Simulation summary

Crystal & Space group & System & Functional & Remark & Result \\
\hline
Au$_{2}$CaMg$_{2}$ & I4/mmm & substitutional Hf impurity at the Ca site (Hf$_\text{Ca}$), on 1 of 5 sublattice sites & r2SCAN & - & ΔE$_{sub}$ 1.88 eV \\
TaNbP2 & Pc & neutral Nb interstitial, 32-atom cell, from the pure elements & r2SCAN & doubtful: a label or description may not fit the structure that was computed & energy of formation 6.90 eV \\
LaMgPd$_{2}$Zn & I$\bar{4}$m2 & neutral Mg-site vacancy (V$_\text{Mg}$), 25-atom supercell & r2SCAN & - & mean density of states in a window of roughly ±0.4 eV centred on E$_{F}$ 0.472 states/eV per atom \\
Cd$_{4}$CsP$_{3}$ & P4/mmm & neutral Cd interstitial (Cd$_\text{i}$), 32-atom supercell & r2SCAN & - & maximum host-atom displacement 0.341 angstrom \\
chalcopyrite As$_{2}$SnZn & I$\bar{4}$2d & substitutional Co impurity at the Sn site (Co$_\text{Sn}$), on 1 of 10 sublattice sites & PBEsol+U & doubtful: the moment doesn't fit the electron count, so bands are partly filled on this k-mesh & net spin magnetic moment per cell 1.242 μB; largest atomic spin magnetic moment 1.602 μB \\
Ga$_{4}$MnRh$_{2}$ & P4/mmm & neutral Rh-on-Ga antisite (Rh$_\text{Ga}$), 28-atom cell, chemical potentials of the pure elements & r2SCAN & - & energy of formation 0.89 eV \\
ZrTiSe3Te & Pm & Sb substituting for Te (next to 2 Ti and 1 Zr), 1 in 4 & optB88-vdW & - & mean density of states in a window of roughly ±0.4 eV centred on E$_{F}$ 0.376 states/eV per atom \\
PdSbSr(11$\bar{2}$0) surface & P$\bar{6}$m2 & 11.3 Å thick & optB86b-vdW & - & mean density of states in a window of roughly ±0.2 eV centred on E$_{F}$ 0.635 states/eV per atom \\
AsP$_{2}$Sb$_{3}$Sc$_{6}$ & C2/m & neutral Sb-site vacancy (V$_\text{Sb}$) (site 1 of 2), 36-atom supercell & BEEF-vdW & - & mean density of states in a window of roughly ±0.4 eV centred on E$_{F}$ 0.347 states/eV per atom \\
V6IrAu & Pm-3 & neutral Au vacancy, 32-atom cell & r2SCAN & - & mean radial shift ⟨Δr⟩ of the defect's first neighbours (negative if inward) -0.066 angstrom; maximum host-atom displacement 0.067 angstrom \\
hexagonal close-packed Ru & - & Be at a substitutional site (Be$_\text{Ru}$), on 1 of 36 sublattice sites & r2SCAN & - & ΔE$_{sub}$ 0.56 eV \\
BP$_{6}$Pt$_{3}$Si$_{8}$ & P1 & close dopant pair & HSE06 & doubtful: it includes the strain energy of another functional's geometry & pair interaction energy (negative = attractive) -0.003 eV \\